Q: What does DFT-r2SCAN give for tetragonal LuScPt2Sb2 (P-4m2)?
A: The net magnetic moment is 0.00 μB/atom.

Task: estimate the DD-r2SCANH with spin-orbit coupling result for cubic ZrFePo (F-43m).
Answer: calculated band gap 0.79 eV

Task: estimate the r2SCANh, of the electrons alone, at long wavelengths result for orthorhombic LiZnAlP2 (I212121).
Answer: birefringence 0.024 and refractive index 2.797

Q: What does Boltzmann equation in PET-MAD, on a structure that the potential relaxed and DFT didn't give for CsGeBi (C2221) (temperature: 300)?
A: The mean width of the phonons, as a share of their frequency, at 300 K by the Boltzmann equation in a learned potential is 8.10 %.

Task: estimate the DFT-r2SCAN result for the (101) orthorhombic SnMoO4 surface (Pnna).
Answer: surface energy 0.23 J/m2

Task: estimate the DFT-r2SCAN result for the (11-20) surface of CaMg3Cu20CdZn15 (R3m).
Answer: surface energy 1.05 J/m2

Q: What does DFT-r2SCAN give for rhombohedral CaY3C6 (R3c) (spin-orbit: if heavy)?
A: The logarithmic mean energy of the phonons that couple in r2SCAN, with any correction for spin-orbit coupling is 17.7 meV, the London penetration depth without defects in r2SCAN, with any correction for spin-orbit coupling is 195 nm, the coherence length without defects in r2SCAN, with any correction for spin-orbit coupling is 3 nm, the spread of the superconducting gap over the Fermi surface in r2SCAN, with any correction for spin-orbit coupling is 19 % and the product of λ and the phonons' mean square energy in r2SCAN, with any correction for spin-orbit coupling is 1423 meV².

Q: What does HSE06 with spin-orbit coupling where it matters give for calcium-ferrite-type CaGa2O4 (carriers: electrons)?
A: The mean electron effective mass is 0.32 m_e.

Q: What does r2SCAN+rVV10 give for the (120) orthorhombic Ag2AuTaS4 surface (Pmn21)?
A: The surface energy is 0.35 J/m2.

Task: estimate the perturbation theory (r2SCAN) result for orthorhombic TlCuHfS3 (Cmcm) (temperature: 900, bands: hse06, carriers: holes, doping: 19).
Answer: electronic permittivity, as AMSET was given it 8.7

Q: What does DFT-r2SCAN give for CsGaP2 (P21)?
A: The density is 3.94 g/cm³ and the cohesive energy is 3.14 eV/atom.

Task: estimate the DFT-r2SCAN result for tetragonal BaIr2B2 (I4/mmm).
Answer: net magnetic moment 0.00 μB/atom